- La2Pd4CuSi3 (P-4m2): DFT (r2SCAN) electronic DOS at the Fermi energy 0.50 per eV per atom
- Rb3Ag2CeCl9 (P-3m1): r2SCAN+rVV10 shifted to the HSE06 gap static refractive index n(0) 2.29, ε∞ 5.27, 589 nm refractive index 1.29, optical anisotropy Δn in the long-wavelength limit 0.133, Δn at 589 nm 0.051, direct absorption edge (α = 1 μm⁻¹) 1.33 eV
- TiTa4B6 (Cmmm): DFT (r2SCAN) smallest boron–boron separation d_min 1.74 angstrom, minimum Ta–B interatomic distance 2.36 angstrom, minimum Ti–B interatomic distance 2.42 angstrom
- PmTb3S6 (P21/m): DFT (r2SCAN) ΔEf -2.41 eV per atom
- Ge2SbTe4 (C2/m): r2SCAN+rVV10 unscreened Drude plasma frequency ħω_p 3.02 eV, smallest principal Drude plasma energy ħω_p 2.72 eV, lowest plasmon energy 16.40 eV, solar absorptance αs (opaque) 45 %, daylight transmittance of a 10 nm film 13 %, width of the energy range where the principal components of Re ε differ in sign 0.00 eV
- SrSn3Br8 (R-3m): r2SCAN+rVV10 energy above the convex hull 52 meV atom⁻¹, cohesive energy per atom 3.19 eV per atom, theoretical density 4.35 g/cm3, energy of formation including the spin-orbit interaction -1.168 eV per atom
- Pt6Cu5Si (Immm): DFT (r2SCAN) PDOS(EF) of platinum 5d orbitals per eV per atom of Pt 0.33, PDOS(EF) of copper 3d orbitals per eV per atom of Cu 0.19, PDOS(EF) of silicon 3p orbitals per eV per atom of Si 0.22
- BaRhZn2Ga (P4/mmm): DFT (r2SCAN) Ba 5p PDOS per atom integrated over occupied states 6.0, centroid of the occupied Ba 5p PDOS (EF = 0) -14.23 eV, Rh 4d PDOS per atom integrated over occupied states 8.7, centroid of the occupied Rh 4d PDOS (EF = 0) -2.91 eV, Zn 3d PDOS per atom integrated over occupied states 10, centroid of the occupied Zn 3d PDOS (EF = 0) -7.27 eV